First-principles data

formula	space group	functional	theoretical minimum direct band gap [eV]
Sc2O2(SeO3)	P-1	HSE06 hybrid DFT	5.79
Ba2NiThO6	R-3m, rhombohedral	HSE06 hybrid DFT	2.63